First-principles data

Calculations on MoNb (Pm3̄m, cubic) (-2% uniaxial strain along [110]) with PET-OMAD-S (machine-learned potential) (remark: without LO-TO splitting) yield an ω_max(Γ) of 250 cm^-1. Calculations on Al₅GaNi₆ (Cmmm, orthorhombic) with GGA-PBEsol (remark: without LO-TO splitting) yield an ω_max(Γ) of 371 cm^-1. Calculations on NbAlMg₂O₆ (Fm3̄m, cubic) with SevenNet-l3i5 (machine-learned potential) (remark: without LO-TO splitting) yield an ω_max(Γ) of 955 cm^-1. Calculations on Pb₁₁SnAg₂Ni₆ (Pm, monoclinic) with MACE-MPA-0 (machine-learned potential) (remark: without LO-TO splitting) yield an ω_max(Γ) of 144 cm^-1. Calculations on V5Ru2Fe (I4/mmm) with MACE-MPA-0 (machine-learned potential) (remark: without LO-TO splitting) yield an ω_max(Γ) of 302 cm^-1. With MACE-MPA-0 (machine-learned potential), we obtain for PtCrRuV (Pmmm, orthorhombic) (remark: without LO-TO splitting) an ω_max(Γ) of 200 cm^-1. With PET-OMat-S (machine-learned potential), we obtain for Pd₆PtCr (P4/mmm, tetragonal) (remark: without LO-TO splitting) an ω_max(Γ) of 207 cm^-1. Calculations on Sn₅SSe₄ (C2/m, monoclinic) with SevenNet-0 (machine-learned potential) (remark: without LO-TO splitting) yield an ω_max(Γ) of 168 cm^-1.